DFT results

1. HfRe (Pm-3m): DFT-r2SCAN shear modulus 84 GPa, Young's modulus 223 GPa
2. In2Se (P-3m1): r²SCAN+rVV10 shear modulus 18 GPa, Young's modulus 47 GPa
3. monoclinic lead scandium telluride PbSc2Te4 (P2/m): DFT-r2SCAN electronic permittivity by r2SCAN 11.32
4. hexagonal intermetallic HfNiGa (P-62m): DFT-r2SCAN bulk modulus 163 GPa
5. double perovskite NaLaMgWO6 (C2/m): MPB, on r²SCAN with the gap of HSE06 least pitch of two waveguides at 450 nm 719 nm
6. monoclinic nickel manganese oxide Ni2Mn3O8 (C2/m): r²SCAN+DMFT at 600 K with no U on the anions, paramagnetic, at long wavelengths long-wave refractive index by DMFT 2.458
7. Mg3Se2S (Cc): r²SCAN+rVV10 formation energy -1.51 eV per atom
8. monoclinic Zn2Sn2SbP3 (C2): AMSET without the carriers' screening of phonons (r²SCAN's bands fitted to HSE06's, with spin-orbit coupling) Seebeck coefficient with 10¹⁹ holes per cm³ at 600 K by AMSET 323 μV/K, rate at which polar phonons scatter holes in the pure crystal at 600 K 26.6 per ps, share of polar phonons in the pure crystal's scattering of holes at 600 K 87 %
9. Sc3Tc (P63/mmc): r²SCAN+rVV10 width of the hyperbolic range of photon energy 0.00 eV, chroma C* 2, lightness L* 82, redness a* 1, yellowness b* 0.0, least plasma energy over polarisations 3.14 eV
10. monoclinic Ag2In2TeSe3 (C2): DFT-HSE06 theoretical least direct gap 0.93 eV
11. BaTa2V2O11 (R-3m): DFT-r2SCAN bulk modulus 95 GPa
12. orthorhombic intermetallic CaTh4Bi5 (Immm): DFT-r2SCAN magnetic moment 0.00 μB per atom
13. Ba3AlO5 (I4/mcm): DFT-r2SCAN density 5.65 g/cm³, energy above competing phases 55 meV/atom, cohesive energy 5.50 eV/atom, states at Fermi level 0.51 per eV per atom
14. hexagonal intermetallic NaHgIn (P-6m2): DFT-r2SCAN volume 24.9 Å³ per atom
15. cubic magnesium gallium oxide MgGa5O8 (F-43m): DFT-r2SCAN shear modulus 69 GPa, Young's modulus 183 GPa
16. tetragonal zinc indium tin phosphide ZnIn2SnP4 (I-42m): Boltzmann equation in r²SCAN+rVV10 share of the lattice thermal conductivity that is tunnelling between modes at 300 K by the Boltzmann equation in r2SCAN 0.18 %, ratio of the best direction's lattice thermal conductivity to the worst's at 300 K by the Boltzmann equation in r2SCAN 1.00, lattice thermal conductivity in its worst direction at 300 K by the Boltzmann equation in r2SCAN 39.71 W/(m K), mean width of the phonons, as a share of their frequency, at 300 K by the Boltzmann equation in r2SCAN 0.33 %, mean lattice thermal conductivity in r2SCAN with dispersion forces at 300 K 39.7 W/(m K)
17. cubic zinc beryllium selenide Zn3BeSe4 (P-43m): DFT-HSE06 theoretical least direct gap 2.93 eV, theoretical band gap with spin-orbit coupling 2.79 eV, density 5.03 g/cm³, energy above competing phases 21 meV/atom
18. monoclinic zinc beryllium selenide ZnBe2Se3 (Cc), temperature: 300, mass of: Be, mass: 40.0: Boltzmann equation in r²SCAN, with Be's mass set to 40 mean lattice thermal conductivity at 300 K by the Boltzmann equation in r2SCAN, with one element's mass changed 16.18 W/(m K), lattice thermal conductivity in its best direction at 300 K by the Boltzmann equation in r2SCAN, with one element's mass changed 16.90 W/(m K), lattice thermal conductivity in its worst direction at 300 K by the Boltzmann equation in r2SCAN, with one element's mass changed 15.18 W/(m K), ratio of the best direction's lattice thermal conductivity to the worst's at 300 K by the Boltzmann equation in r2SCAN, with one element's mass changed 1.11, mean lattice thermal conductivity with one isotope of each element at 300 K by the Boltzmann equation in r2SCAN, with one element's mass changed 17.00 W/(m K), mean width of the phonons, as a share of their frequency, at 300 K by the Boltzmann equation in r2SCAN, with one element's mass changed 0.52 %
19. NaPH2 (C2/c): r²SCAN+rVV10 bulk modulus 19 GPa
20. cubic magnesium nickel oxide Mg3NiO4 (Pm-3m): r²SCAN+U, quasi-harmonic to first order mean linear thermal expansion at 300 K by r2SCAN+U 10.4 10⁻⁶/K, mean linear thermal expansion from 300 to 1000 K by r2SCAN+U 12.5 10⁻⁶/K, mean Grüneisen parameter at 300 K by r2SCAN+U 1.58, thermal pressure coefficient at 300 K by r2SCAN+U 5.33 MPa/K
21. hexagonal magnesium nickel telluride Mg6NiTe2 (P-62m): r²SCAN+rVV10 formation energy -0.37 eV per atom
22. tetragonal magnesium beryllium tin phosphide MgBeSn2P4 (I-4): r²SCAN+rVV10 density 3.70 g/cm³, energy above competing phases 26 meV/atom, cohesive energy 3.67 eV/atom
23. Bi3InS6 (R3m): strained cells' stresses (r²SCAN+rVV10) longitudinal modulus, as AMSET was given it 59 GPa
24. Sr2Rh5B4 (Fmmm): DFT-r2SCAN density 7.76 g/cm³, energy above competing phases 1 meV/atom, cohesive energy 5.67 eV/atom, states at Fermi level 0.41 per eV per atom